Calculated properties

Formula & Space group & System & Theory & Remark & Result \\
\hline
LaIrIn2 & Cmcm & r2SCAN structure, axes a < c < b & r2SCAN + Boltzmann transport with a constant mean free path & this method missed its lab check; the mean Hall coefficient's sign depends on the scattering that is assumed & ordinary Hall effect (OHE) coefficient in a weak a-axis magnetic field at 295 K (negative for electrons) -5.91 ×10⁻¹⁰ m³/C; weak-field ordinary Hall coefficient at 295 K with the magnetic field along the b axis 1.17 ×10⁻¹⁰ m³/C; normal Hall coefficient at 295 K in a weak magnetic field parallel to c (negative for n-type conduction) -2.00 ×10⁻¹⁰ m³/C; ordinary Hall coefficient R_0 in the weak-field limit at 295 K, averaged over directions (negative for electron-like carriers) -2.25 ×10⁻¹⁰ m³/C \\
LuPd2Sn & Fm-3m & r2SCAN structure & r2SCAN + Boltzmann transport with a constant mean free path & this method missed its lab check & weak-field ordinary Hall coefficient at 295 K 3.42 ×10⁻¹⁰ m³/C \\
YNi₄As₂ & P4₂/mnm & r2SCAN structure & PBEsol + Boltzmann transport with a constant mean free path & the same calculation in r2SCAN missed its lab check; a component's sign depends on the scattering that is assumed & ordinary Hall effect (OHE) coefficient in a weak a-axis magnetic field at 295 K (negative for electrons) -0.310 ×10⁻¹⁰ m³/C; normal Hall coefficient at 295 K in a weak magnetic field parallel to c (negative for n-type conduction) 3.94 ×10⁻¹⁰ m³/C; ordinary Hall coefficient R_0 in the weak-field limit at 295 K, averaged over directions (negative for electron-like carriers) 1.11 ×10⁻¹⁰ m³/C \\
Mg3TiNi2 & Fd-3m & r2SCAN structure & r2SCAN + Boltzmann transport with a constant mean free path & this method missed its lab check & weak-field ordinary Hall coefficient at 295 K 2.79 ×10⁻¹⁰ m³/C \\